Formula, Space group, Case, Functional, Remark, Result
CoGe2Ti, No. 129, -, PBEsol, -, bulk modulus 141 GPa
BiLa2N, -, "thin film exposing the (100) face, thickness ≈ 7 Å, In substituted for the outermost La", HSE06, -, work function 3.56 eV
(001) RbSe2Ti surface, No. 15, slab thickness = 5.5 Å, SevenNet-0 (machine-learned potential), -, surface energy 0.50 J/m²
SSnTe, No. 26, -, LDA, -, calculated band gap 0.00 eV
MoN, P63/mmc, "O substituting for N, 6.25% O", PBEsol, -, density of states within about 0.4 eV of the Fermi level 0.454 states/eV per atom
Hf2ZrTi5N8, R3m, -, r2SCAN+SOC, doubtful: it includes the strain energy of another functional's geometry, formation energy -1.89 eV per atom
K2SSr2Te2, No. 71, -, HSE06, -, formation energy -1.53 eV per atom
Ag2Br2Cl3Cs3, No. 69, "point defect Te_Cl (next to 6 Cs), site fraction 1/9", DD-r2SCANH, "doubtful: the run may have ended in a false, metastable or unconverged electronic or spin state", calculated widest gap near the Fermi level 2.276 eV; calculated gap between filled and empty levels 0.000 eV
Co8Ta3Ti, No. 115, "point defect W_Ta (next to 12 Co and 4 Ta), site fraction 1/6", PBEsol, -, substitution energy 0.74 eV
PdCu6Zn, P-6m2, "Ag substituting for Zn, 1 in 6", r2SCAN, -, lattice constant a 5.171 Å; lattice constant c 4.234 Å; mean distance from the doped site to its 12 nearest neighbours 2.640 Å; change in volume per atom 0.638 %
Pb5S2Se4Sn3Te2, No. 139, -, LDA, -, calculated band gap 0.00 eV
In2N4ScY, No. 10, "point defect Va_N⁰ (next to 3 In, 2 Sc and 1 Y), 32-atom supercell, elemental reference states", rev-vdW-DF2, doubtful: it includes the strain energy of another functional's geometry, formation energy 2.66 eV
In2Pd2Sc, No. 164, -, MS-PBEl, -, volume 20.0 Å³ per atom
Zr2PdH2, -, "(100) film, about 8 Å thick, with Br for the outermost H", SOGGA, -, density of states within about 0.2 eV of the Fermi level 0.700 states/eV per atom
AuLaOS, No. 67, "point defect Au_i⁰, 32-atom supercell, elemental reference states", r2SCAN, -, formation energy 3.27 eV
AlNi5PdTa, No. 123, -, PBEsol, -, volume 12.0 Å³ per atom